formula  symmetry  case  theory  remark  result
amorphous Ga2O3  -  Ga atom (bonded to 5 O at 1.83 to 2.03 Å), defect-free, quenched sample 5  LAK on r2SCAN geometries  such values missed their lab check; a learned potential made the glass  ⁷¹Ga NMR quadrupolar coupling parameter C_Q 14.4 MHz
wurtzite GaN  P63mc  V_Ga–In_Ga pair, net spin 2 μB at charge +1 and 3 μB at charge 0  HISS  the same atoms are lower as another defect; may be a broken-symmetry spin state; the spin is unsure; such values missed their lab check  spectral width of the emission at T = 0 K (h⁺ capture, initial q = 0) 0.40 eV
bare m-ZrO2(-111) surface  -  ordered monolayer of the carboxylic acid C12H24O2 (R-COOH → RCOO* + H*, R = undecyl, H* on a surface anion)  BEEF-vdW on rev-vdW-DF2 geometries  this kind of calculation missed its lab check  optimal packing density in terms of energy per molecule, comparing 2.25 and 4.51 2.25 molecules/nm²
rutile GeO2  -  Hg_Ge, charge +1, spin 1/2, about D2h symmetry, nucleus: O with 2 Ge at 1.83 Å and 1 Hg at 2.08 Å, 2.08 Å from the atom with the most spin, mean of 2 alike  DD-PBE0 on HSE06 geometries  -  isotropic hyperfine parameter a for ¹⁷O -88.9 MHz; electron–nuclear dipolar coupling constant T for ¹⁷O (A∥ = A_iso + 2T) -39.8 MHz; ¹⁷O quadrupolar coupling constant C_Q 9.37 MHz; Voronoi atomic spin population ρ 0.229 electrons
P at the Σ13 (320)[001] symmetric tilt grain boundary in fcc Cu  -  substituting on the most compressed Cu site, one solute atom per 0.69 nm²  r²SCAN  this method missed its lab check  segregation energy relative to a substitutional site in bulk Cu (negative = favorable segregation) -0.80 eV
bulk HfF4 crystal  C2/c  etch reaction HfF4(s) + 2 NH3(g) → HfF2(NH2)2(g) + 2 HF(g)  HSE06-D3(BJ)//r2SCAN+rVV10  only r2SCAN+rVV10 has a lab check's verdict  overall reaction energy, normalised to the number of atoms removed 4.64 eV
transition state of the gas-phase oxygen transfer Ru(cymene) + N2O → RuO(cymene) + N2  -  singlet path; cymene: p-cymene  ωB97X-D3(BJ)  -  imaginary frequency magnitude 117 cm-1; Ru–N bond length for the shorter additional bond between the two reactants 1.83 angstrom; Mayer BO (Ru-N, shorter additional reactant–reactant bond) 1.18; Ru–N bond length for the longer additional bond between the two reactants 2.75 angstrom; bond order (Mayer) of the longer extra ruthenium–nitrogen bond joining the two reactants 0.20; Hirshfeld group charge Q of the atoms originating from the first reactant 0.57 e
bixbyite In2O3  -  Ni_i, charge +2, 2 unpaired electrons, no free-carrier scattering  r2SCAN + T-matrix and Boltzmann transport  this method missed its lab check on dopants that give free carriers; the defect's scattering is probably a little low; leaves out scattering by the defect's spin or reorientation  defect concentration giving Δκ_L/κ_L,0 = −10% at room temperature 5.8e+19 cm⁻³
a-GaZnO (Ga:Zn = 2:1)  -  O atom (neighbours Ga at 1.87 Å (which has 4 O), Ga at 1.89 Å (4 O), Ga at 2.15 Å (5 O)), defect-free, quenched sample 5  HSE06 ΔSCF on r2SCAN geometries  not checked against measurements; a learned potential made the glass  O 1s chemical shift in binding energy, referenced to the average of all O sites in the defect-free film -0.11 eV
a-InZnO (In:Zn = 1:1)  -  nearest metal to an H on metal at an O vacancy holding one H (charge +1)  HSE06 ΔSCF on r2SCAN geometries  not checked against measurements; a learned potential made the glass; without the cell's charged background, about 0.2 eV higher per unit of positive charge; some sites include a lasting rearrangement of the glass  In 3d core-level shift (CLS) averaged over 7 In sites and referenced to the mean In binding energy in the defect-free film 0.12 eV; min. ΔBE(In 3d) (7 In sites, vs. mean In BE of the defect-free film) -0.16 eV; In 3d core-level binding energy shift relative to the In average in the defect-free film (maximum over 7 sites where the atom is In) 0.65 eV; mean core-level binding-energy shift ΔE_B of In 3d (4 sites bonded to 4 O and 1 H, zero at the In average of the defect-free film) 0.30 eV; mean core-level binding-energy shift ΔE_B of In 3d (3 sites bonded to 5 O and 1 H, zero at the In average of the defect-free film) -0.11 eV
bulk SnF4  I4/mmm  etch reaction SnF4(s) + 4 CH3OH(g) → Sn(OCH3)4(g) + 4 HF(g)  rev-vdW-DF2//r2SCAN+rVV10  only r2SCAN+rVV10 has a lab check's verdict  overall reaction energy, normalised to the number of atoms removed 2.57 eV
Ru(0001) (clean)  -  band of the Si-C stretch of CH3 bonded to Si (one mode per cell) at the reacting site after the step SiHMe3 → SiMe3* + H*, 1.0 nm² cell  PBEsol  not checked against measurements; the product may have lower forms  infrared intensity I_⊥ (per cell, field perpendicular to the surface plane) 1.6 km/mol
Hf on Si's site near the interface of Hf0.5Zr0.5O2/SiO2 on Si(001)  -  0.1 Å into the amorphous Hf0.5Zr0.5O2 from interface 2, the first interface of SiO2 with Hf0.5Zr0.5O2, at a site bonded to 4 O  HSE06  one site in one model; one charge is only metastable; not converged with the cell's size; this method missed its lab check  (0/-1) charge transition level above the Si VBM 2.26 eV; (0/-1) charge transition level below the CBM of Si -1.13 eV; E_t − E_v (0/-1), a-SiO2 5.73 eV; separation between the amorphous SiO2 conduction-band edge and the 0/-1 trap level, E_C − E_t 1.74 eV; E_t − E_v (0/-1), a-Hf0.5Zr0.5O2 5.36 eV; separation between the amorphous Hf0.5Zr0.5O2 conduction-band edge and the 0/-1 trap level, E_C − E_t -0.05 eV
gaseous HfCp(NMe2)2  -  name: (cyclopentadienyl)bis(dimethylamido)hafnium  G0W0@ωB97X-D3(BJ)//ωB97X-D3(BJ)  not checked against measurements  binding energy of occupied level 1, counted from the highest, with levels of like energy grouped 5.4 eV; binding energy of occupied level 2, counted from the highest, with levels of like energy grouped 7.9 eV; binding energy of occupied level 3, counted from the highest, with levels of like energy grouped 8.2 eV; binding energy of occupied level 4, counted from the highest, with levels of like energy grouped 8.9 eV; binding energy of occupied level 5, counted from the highest, with levels of like energy grouped 9.1 eV; binding energy of occupied level 6, counted from the highest, with levels of like energy grouped 11.0 eV
interstitial H near the interface of HfO2 on Ge(001)  -  7.0 Å into the Ge from interface 1, the upper (001) face of Ge against HfO2, bonded to 2 Ge at charge +1, bonded to 1 Ge at charge -1  HSE06  one site in one model; a metastable level; this method missed its lab check  vertical trap level E_T − E_V(Ge) for charge +1 → 0 0.60 eV; reorganisation energy released in charge state 0 after vertical charge transition from +1 0.10 eV; vertical trap level E_T − E_V(Ge) for charge 0 → +1 0.41 eV; reorganisation energy released in charge state +1 after vertical charge transition from 0 0.09 eV; ΔQ = (Σ m_i ΔR_i²)^½ between charge states +1 and 0 2.1 amu^½ Å
RhAl  Pm-3m  Cd migration by the vacancy mechanism, on Rh's site, paired with a vacancy of Rh  r²SCAN  not checked against measurements; may not be converged with the cell's size  solute–vacancy binding energy (positive = attractive) 0.24 eV
CeF4(OH)(H2O)2⁻ (aq)  -  pentagonal bipyramidal, singlet  ωB97M-V/SMD//B3LYP-D4 with no outer waters  -  HOMO energy level (E_HOMO) -10.763 eV; lowest unoccupied molecular orbital (LUMO) energy (state may be diffuse) -0.488 eV; solvation energy from a continuum solvent model -325.1 kJ mol⁻¹; dipole moment relative to the centre of mass 4.48 D
Si3N4 on polar Al0.25Ga0.75N surfaces  -  Si atom (bonded to 2 N at 1.79 to 1.82 Å, 1 Si at 2.33 Å and 1 Ga at 2.40 Å; 1.1 Å from the defect's centre; 1.6 Å into the amorphous Si3N4 from the interface at the metal face (0001) of Al0.25Ga0.75N) at an N vacancy (charge -1; 1.2 Å into the amorphous Si3N4 from the interface at the metal face (0001) of Al0.25Ga0.75N) in a stack  HSE06  one small model of the interface  IAO atomic charge of silicon in the electronic ground state 0.67 e
dissociation of adsorbed Si3H8 into adsorbed SiH3SiH2 and SiH3 on the Co/Si-terminated CoSi(100) surface bearing 3.4 CH2CHCH2 per nm²  -  1.17 nm² cell  harmonic transition-state theory on optB88-vdW//rev-vdW-DF2  the same calculation in rev-vdW-DF2 missed its lab check on clean surfaces' barriers; the layer rearranges into a higher form than its reference, and a lower one may exist; the barrier may be far too high, as the path may not begin at the reactant's lowest pose; a lower path, on which other bonds change too, may exist  log10 of the site-normalized backward rate constant in s⁻¹ at unit coverages, 300 °C -13.6
H-passivated Ge(111) slab, one H per top Ge atom, with 1.6 HCl per square nanometre adsorbed on it  -  1.25 nm² cell  r2SCAN+rVV10  a rebuilt layer, which a real surface needn't reach; this method missed its lab check on level shifts  highest occupied state of the slab's upper half relative to the vacuum level -5.28 eV; CBM of the slab's upper half vs. vacuum -4.45 eV
•N≡Ga2Al dangling bond with an added F, near the interface of SiO2 on polar-face Al0.25Ga0.75N  -  1.1 Å into the Al0.25Ga0.75N from interface 2, the N face, (000-1), of Al0.25Ga0.75N against SiO2  HISS  one site in one model; the site was built around H, so may be tight; a lower structure may be missing; not checked against measurements  dissociation energy for release of a free F atom, defect charge q = 0 in both initial and final states 2.05 eV; binding energy relative to an isolated F atom (positive if bound) with the Fermi level at the valence band maximum of Al0.25Ga0.75N 2.05 eV; energy cost of removing the bound F as a free atom with E_F at mid-gap of Al0.25Ga0.75N 1.95 eV
(111) surface of SrF2  -  reaction Sr* + 2 F* + TMEDA(g) → Sr vacancy + SrF2(TMEDA)(g) (TMEDA = tetramethylethylenediamine) at a top Sr atom (originally bonded to 7 F), 1.29 nm² cell  rev-vdW-DF2//r2SCAN+rVV10  not checked against measurements  overall reaction energy, normalised to the number of atoms removed 4.82 eV
sapphire (Al2O3)  -  Tc_Al, net spin 3 μB at charge +1 and 2 μB at charge 0  HSE06  such energies were too low in their lab check  vertical photoluminescence energy for electron capture at charge +1 3.10 eV; optical ionization energy (vertical) for electron detrapping from charge 0 5.21 eV; vertical optical emission energy, defect to valence band, charge 0 before capture 2.90 eV; vertical excitation energy from the VBM to the defect level, initial charge state +1 5.02 eV
a-InZnO (In:Zn = 5:1)  -  O atom (bonded to 3 In and 1 Zn; 3.02 Å from the defect) at an O vacancy (charge +2; the missing O was bonded to 3 In; nearest metals In at 2.3 Å, In at 2.5 Å, In at 3.2 Å, In at 3.6 Å and In at 3.7 Å)  HSE06 on r2SCAN geometries  such values missed their lab check; a learned potential made the glass; includes a lasting rearrangement of the glass; the sign means little, as η is near 1  ¹⁷O QCC (C_Q) 3.27 MHz
aqueous conversion of [Bi(C2H5O7P2)(H2O)4] (roughly pentagonal bipyramidal, singlet, ligand bound by 1 alcohol O and 2 phosphoryl O, protonated at phosphoryl O ×2) to [Bi(C2H5O7P2)(H2O)5] (dodecahedral, singlet, ligand bound by 3 phosphoryl O, protonated at alcohol O and phosphoryl O)  -  balanced by liquid water; ligand, in any protonation state: 1-hydroxyethane-1,1-diphosphonate  LC-ωPBE-D3(BJ)/SMD//B3LYP-D4 with no outer waters  not checked against measurements  standard Gibbs free energy change at 25 °C 11.5 kJ mol⁻¹
clean (110) surface of InP  -  reaction WF6 → WF5* + F* (dissociative adsorption), 1.47 nm² cell  r2SCAN+rVV10  -  r(W-P), bond formed, in the product geometry 2.39 angstrom; r(F-In), bond formed, in the product geometry 1.97 angstrom
cubic BN  -  Mg_B, in its lowest form at each charge  HSE06  not checked against measurements  formation energy relative to the unstrained crystal at -1.5% hydrostatic volume strain, defect charge 0 379 meV; formation energy relative to the unstrained crystal at +1.5% hydrostatic volume strain, defect charge 0 -372 meV; E_f(ε) − E_f(0) for charge state q = 0, biaxial strain ε = -2% in the (001) plane, most favorable orientation 744 meV; E_f(ε) − E_f(0) for charge state q = 0, biaxial strain ε = +2% in the (001) plane, most favorable orientation -810 meV; ΔE_form (-1% strain, uniaxial stress ∥ [110], q = 0, most stable orientation) 170 meV; ΔE_form (+1% strain, uniaxial stress ∥ [110], q = 0, most stable orientation) -217 meV
bare Al(111)  -  surface Al atom (bonded to 9 Al, and to Co of the adsorbate; 0.1 Å above the adsorbate-free surface's top heavy atom) beside the adsorbed product of the step CoCp2 → Co(C5H5)* + C5H5*, coverage 0.91 per nm²  r2SCAN+rVV10  the product may have lower forms  minimum bond distance r_min(Al–Al) 2.81 angstrom; largest bonded Al–Al distance 2.96 angstrom; Al–Co bond length to the adsorbate 2.52 angstrom
gas-phase Rh(C2H4)(acac) + H2S oxidative addition yielding RhH(C2H4)(acac)(SH)  -  acac: acetylacetonate  PW6B95-D3(BJ)//ωB97X-D3(BJ)  the same calculation in ωB97M-V missed its lab check on activation energies  activation enthalpy at 298 K relative to the separated reactants on the singlet surface -95.3 kJ mol⁻¹
SiC  P63mc  nitrogen on the silicon sublattice at a threading edge dislocation with b = 1/3⟨11-20⟩, 4H polytype, Burgers vector 1/3⟨11-20⟩, line along [0001], glide plane (1-100), lowest core structure found, one defect per 10.1 Å of line  r²SCAN  this method missed its lab check in Si; may not be converged with the cell's size; a better reconstructed core would probably bind less  binding energy to the dislocation (positive = attractive) at a Fermi level 0.69 eV above the VBM 5.59 eV; binding energy to the dislocation (positive = attractive) at a Fermi level 1.38 eV above the VBM 5.56 eV
SiH3CH3(ads) → SiH2CH3(ads) + H(ads) on Si-terminated tetragonal WSi2(112), N(CH3)2-precovered at 4.0 nm⁻²  -  1.24 nm² cell  harmonic transition-state theory on rev-vdW-DF2  this method missed its lab check on clean surfaces' barriers  log10 of the forward rate constant in s⁻¹ at 200 °C 1.1; log10 of the forward rate constant in s⁻¹ at 300 °C 2.8; log10 of the forward rate constant in s⁻¹ at 400 °C 4.0; log10 of the site-normalized backward rate constant in s⁻¹ at unit coverages, 300 °C -0.3; log10 of the reactive sticking probability at 300 °C, assuming no blocking by the layer -10.0
Si2Cl6* dissociation to 2 SiCl3* on the Si-terminated (112) surface of tetragonal MoSi2 with 4.8 I adatoms per nm²  -  1.24 nm² cell  r2SCAN+rVV10//rev-vdW-DF2  the same calculation in rev-vdW-DF2 missed its lab check on clean surfaces' barriers; the barrier may be too high, as the path starts above the reactants' lowest state; the surface itself rearranges; the layer rearranges into a higher form than its reference, and a lower one may exist  E_TS − E_IS, with the adsorbed reactant as initial state 2.89 eV; TS energy vs. gas-phase reactant 2.46 eV